DFT results

Mg2SbAsO6 (space group Cmcm) | r²SCAN | theoretical density: 4.373 g/cm³ | mean NN distance: 1.854 angstrom | cell parameter a: 7.890 angstrom | b lattice parameter: 12.33 angstrom | c: 5.330 angstrom | mean separation ⟨d⟩ between antimony and its 4 closest neighbors: 2.113 angstrom
CsLiGeF$_6$ (space group P312) | r²SCAN | conduction-band effective mass: 0.62 m₀
Rb$_3$LaBr$_6$ (space group C2/m), lattice parameters set to Rb$_3$LaCl$_6$ values | r²SCAN | theoretical band gap: 4.92 eV
Y2MnCo2 (space group Immm) | PBEsol | B$_0$: 97 GPa